interstitial O near the interface of amorphous Al2O3 on amorphous SiO2, 0.9 Å into the amorphous Al2O3 from interface 2, bonded to 4 Al at charge +2, bonded to 4 Al at charge -2 by HSE06 (remark: one site in one model; a metastable level; the glass itself may hold the carrier; the defect moves or rebonds away from this site; not converged with the cell's size; this method missed its lab check) -> (+1/0) charge transition level above the VBM of amorphous Al₂O₃ 0.22 eV, trap level (+1/0) below E_C of a-Al₂O₃ 5.22 eV, (+1/0) charge transition level above the VBM of amorphous SiO₂ 0.71 eV, trap level (+1/0) below E_C of a-SiO₂ 6.77 eV